Computed values

β-Si3N4(0001) with 6.0 NH2 and 6.0 NH per nm², band of the Si-N stretch of NH2 bonded to Hf and Si (4 modes per cell) at the reacting site after the step N-H* + Hf(OMe)4 → N-Hf(OMe)3* + MeOH, 1.5 nm² cell | DFT-PBEsol (remark: such values missed their lab check in r2SCAN+rVV10; the product may have lower forms) | intensity-weighted band center in the harmonic approximation: 805 1/cm
hydroxylated (101) face of α-cristobalite SiO2 with 4.9 OH nm⁻² present as single silanols, band of the symmetric Ge-O stretch of OH bonded to Ge (one mode per cell) at the reacting site before the step Ge-O-H* + HfCl4 → Ge-O-HfCl3* + HCl (earlier: GeCl4 binds at O-H and loses Cl as HCl, then H2O replaces the grafted group's Cl with OH, releasing HCl (three times)), 1.6 nm² per periodic cell | rev-vdW-DF2 (remark: such values missed their lab check in r2SCAN+rVV10; less sure, as it couples to atoms that were held) | ω_harm: 666 1/cm
hydroxylated monoclinic HfO2(-111), with 2.3 terminal OH and 2.3 bridging OH per nm², band of the bend of OH bonded to two Hf (the highest in wavenumber of 6 such; one mode per cell) at the reacting site after the step O-H* + TaCl5 → O-TaCl4* + HCl, 1.3 nm² cell | rev-vdW-DF2 (remark: such values missed their lab check in r2SCAN+rVV10; the product may have lower forms) | ω_harm: 1079 1/cm
aluminium nitride, boron-calcium pair (B_Al–Ca_Al), charge +1, C1 symmetry, local vibrational mode: the highest of 2, mainly a stretch of N-B | HSE06 at r²SCAN's lattice | harmonic vibrational wavenumber: 1156 1/cm
clean (0001) surface of ruthenium, band of the antisymmetric C-H stretch of CH3 bonded to N (2 modes per cell) at the reacting site after the step SiMe3* → SiMe2* + Me* (earlier: SiMe3(NMe2) dissociates at its bond to NMe2), 1.0 nm² per periodic cell | rev-vdW-DF2 (remark: such values missed their lab check in r2SCAN+rVV10; the product may have lower forms) | intensity-weighted band center in the harmonic approximation: 2935 1/cm
Si(001)-2×1 without spectator adsorbates, band of the bend of SiH bonded to Ge and two Si (2 modes per cell) at the reacting site after the step SiH2* → SiH* + H* (bridging neighbouring atoms of two dimers in one row (Ge and Ge)), 2.4 nm² per periodic cell | r²SCAN+rVV10 (remark: the product may have lower forms) | intensity-weighted band center in the harmonic approximation: 623 1/cm | harmonic frequency of the deuterated isotopologue (D replacing H): 465 1/cm
amorphous InGaZnO4 surface model (OH coverage = 6.9 nm⁻²), band of the Si-N stretch of NH bonded to C and Si (mixed with the rock of SiH2 bonded to N and O; one mode per cell) at the reacting site before the step O-H* + O-SiH2(NHtBu)* → (O)2SiH2* + tBuNH2 (earlier: SiH2(NHtBu)2 binds at O-H and loses NHtBu as tBuNH2), 1.2 nm² per periodic cell | r²SCAN+rVV10 (remark: such values missed their lab check in r2SCAN+rVV10; one small patch, and a learned potential made the glass) | ω_harm: 617 1/cm